DFT results

free-standing (112) slab of tetragonal (P42/nmc) HfO₂ with 4 cation layers, bare slab, Miller indices for a 3.6 × 3.6 × 5.2 Å cell
functional: r²SCAN+rVV10
remark: not checked against measurements; the film left that phase as it relaxed, and what it became depends on the search
mean bond length in cation plane 1 from each surface, averaged over both sides: 2.095 Å
mean bond length in cation plane 2 from each surface, averaged over both sides: 2.114 Å

freestanding (001)-oriented ZrO₂ thin film 6 cation layers thick, cut from the ferroelectric orthorhombic Pca2_1 phase, bulk polarization along c, both surfaces with 2 NH₃ adsorbed apiece per 27 Å² cell, surface polarity assigned as cleaved
functional: r²SCAN+rVV10
remark: not checked against measurements; the film left that phase as it relaxed, and what it became depends on the search
mean bond length in cation plane 1 from the P+ surface: 2.149 Å
mean bond length in cation plane 2 from the P+ surface: 2.126 Å
mean bond length in cation plane 3 from the P+ surface: 2.129 Å
mean bond length in cation plane 4 from the P+ surface: 2.127 Å
mean bond length in cation plane 5 from the P+ surface: 2.128 Å
mean bond length in cation plane 6 from the P+ surface: 2.147 Å